DFT results

DFT (r2SCAN) gives MgInAlSe₄ [I4̄] ((110) plane strained biaxially by +1.5%, remaining dimensions unchanged) a mean nearest-neighbour (NN) spacing of 2.462 Å, a shortest center-to-vertex distance in the In coordination polyhedron of 2.612 Å and a longest In bond length in the first coordination shell of 2.618 Å.
DFT (r2SCAN) gives SnSi2Ge3 [Imm2] a formation energy per atom of 0.04 eV/atom.
DFT (r2SCAN) predicts that MgCdSn₂P₂As₂ [P1] (ε_[100] = -1.5%, uniaxial) has a strain-induced change in total energy of 0.900 meV/atom and a uniaxial normal stress (compression negative) of -0.713 GPa.
DFT (PBEsol) predicts that LaGaOSe₂ [Pca2₁] has a computed lowest direct band-gap energy E_dir of 1.404 eV.
hybrid DFT (HSE06) gives Mg4HgSSe4 [R3m] (remark: without LO-TO splitting) a highest-frequency Γ mode without LO–TO splitting of 368 cm-1.
PET-OMat-S (machine-learned potential) predicts that TiIn [P4/mmm] has a V/N of 19.2 Å³/atom.
DFT (PBEsol) gives CdHgZn2Se4 [R3m] (remark: doubtful) a lattice thermal conductivity at 300 K, averaged over x, y and z of 1.519 W/mK, a 300 K lattice thermal conductivity (LTC) transverse to the c axis of 1.913 W/mK, a κ_L along the c axis at 300 K of 0.733 W/mK and a lattice thermal conductivity (κ_xx + κ_yy + κ_zz)/3 at 300 K with one isotope per element of 1.545 W/mK.
DFT (r2SCAN) gives BaNbNO₂ [P4mm] a formation energy per atom of -2.58 eV/atom.